Computed values

With ωB97M-V with measured sublimation enthalpies, we obtain for the reaction Rh(EtCp)(cod)(g) + 15/2 N2H4(g) → Rh(s) + 15 HCN(g) + 18 H2(g) (cod: 1,5-cyclooctadiene) (remark: this method missed its lab check) a reaction enthalpy at 298 K of 13.30 eV.

With ωB97M-V with measured sublimation enthalpies and rev-vdW-DF2's formation energy of the solid, we obtain for the reaction Mo(PF3)6(g) + 4 SiH3Cl(g) → MoSi2(s) + 6 PF3(g) + 2 SiCl2(g) + 6 H2(g) (remark: this method missed its lab check) a reaction enthalpy at 298 K of 3.27 eV.

Calculations on the reaction Mo((CH3)3CN)2(N(CH3)2)2(g) + 3 H2(g) → Mo(s) + 4 HCN(g) + 8 CH4(g) with ωB97M-V with measured sublimation enthalpies (remark: this method missed its lab check) yield a reaction enthalpy at 298 K of -0.30 eV.

Calculations on the reaction Ru(dmpd)2(g) + 39 O3(g) → Ru(s) + 14 CO2(g) + 39 O2(g) + 11 H2O(g) (dmpd: 2,4-dimethylpentadienyl) with ωB97M-V with measured sublimation enthalpies (remark: this method missed its lab check) yield a reaction enthalpy at 298 K of -158.53 eV.

Calculations on the reaction Ir(acac)(CO)2(g) + 4 Al(CH3)3(g) → IrAl3(s) + AlH2(acac)(g) + 4 C2H2(g) + 2 CO(g) + 5 H2(g) + 4 CH4(g) (acac: acetylacetonate) with ωB97M-V with measured sublimation enthalpies and rev-vdW-DF2's formation energy of the solid (remark: this method missed its lab check) yield a reaction enthalpy at 298 K of 6.34 eV.

With ωB97M(2) with measured sublimation enthalpies and rev-vdW-DF2's formation energy of the solid, we obtain for the reaction 3 IrCp(CO)2(g) + 5 SiH3N(CH3)2(g) → Ir3Si5(s) + 4 CpH(g) + 5 HCN(g) + 6 CO(g) + 31/2 H2(g) (remark: the same calculation in ωB97M-V missed its lab check) a reaction enthalpy at 298 K of 10.31 eV.

Calculations on the reaction Rh(acac)(CO)2(g) + 1/2 [AlCl3]2(g) + 2 H2(g) → RhAl(s) + CH3CCC(CH3)O(g) + 2 CO(g) + 3 HCl(g) + H2O(g) (acac: acetylacetonate) with ωB97M(2) with measured sublimation enthalpies and rev-vdW-DF2's formation energy of the solid (remark: the same calculation in ωB97M-V missed its lab check) yield a reaction enthalpy at 298 K of 4.09 eV.

Calculations on the reaction 5 Ni(tmeda)Cl2(g) + 3 AlI3(g) → Ni5Al3(s) + 4 tmeda(g) + 2 C2H2(g) + 2 HCN(g) + 9/2 I2(g) + 10 HCl(g) (tmeda: tetramethylethylenediamine) with ωB97M(2) with measured sublimation enthalpies and rev-vdW-DF2's formation energy of the solid (remark: the same calculation in ωB97M-V missed its lab check) yield a reaction enthalpy at 298 K of 20.20 eV.